Task: estimate the GFN1-xTB (tight binding) result for GeSi5 (Pm) (+1.2% shear strain between [010] and [001]) (remark: doubtful: the gap is so narrow that the bands may be inverted).
Answer: direction-averaged hole mass mh (harmonic mean) 0.308 m₀

Task: estimate the GGA-PBE result for Al4GaInSb6 (P3m1).
Answer: direction-averaged hole mass mh (harmonic mean) 0.153 m₀

Q: What does rSCAN give for cotunnite (lead chloride) (Pnma) (+3.6% biaxial strain in the (010) plane, other dimensions held)?
A: The direction-averaged hole mass mh (harmonic mean) is 2.662 m₀.

Task: estimate the LDA result for Ge5Si4Sn (I-4) (+1.6% uniaxial strain along [001]).
Answer: direction-averaged hole mass mh (harmonic mean) 0.139 m₀, E_strain 1.917 meV atom⁻¹ and uniaxial tensile stress (negative in compression) 1.778 GPa

Q: What does GGA-PBE give for Al3AsP2 (P3m1) (+1.6% biaxial strain in the (0001) plane)?
A: The direction-averaged hole mass mh (harmonic mean) is 0.300 m₀, the E_strain is 5.748 meV atom⁻¹ and the mean biaxial stress (tension positive) is 2.631 GPa.

Q: What does GGA-PBEsol give for AlBN2 (Cm) (+4.5% uniaxial strain along [010]) (remark: doubtful)?
A: The direction-averaged hole mass mh (harmonic mean) is 1.326 m₀.

Task: estimate the LDA result for O9Pb3Ti2Zr (Pmm2) (+3% biaxial strain in the (010) plane, other dimensions held).
Answer: direction-averaged hole mass mh (harmonic mean) 0.524 m₀, E_strain 16.51 meV atom⁻¹ and mean biaxial stress (tension positive) 6.674 GPa

Q: What does GGA-PBE give for LaBiAl2O6 (R3)?
A: The direction-averaged hole mass mh (harmonic mean) is 2.416 m₀.